First-principles data

## alpha-Al$_2$O$_3$, point defect $\mathrm{Ir_{Al}}$, -1 charge state, S = 1/2, symmetry close to C1
DFT-HSE06 results
N↑ − N↓ summed over all Al atoms: 0.00 electrons
N↑ − N↓ summed over all Ir atoms: 0.73 electrons
N↑ − N↓ summed over all O atoms: 0.27 electrons

## wurtzite AlN, $\mathrm{S_{N}}$-$\mathrm{V_{N}}$ complex, +1 charge state, S = 1/2, symmetry close to C1
DFT-HSE06 results
N↑ − N↓ summed over all Al atoms: 0.71 electrons
N↑ − N↓ summed over all N atoms: 0.28 electrons
N↑ − N↓ summed over all S atoms: 0.01 electrons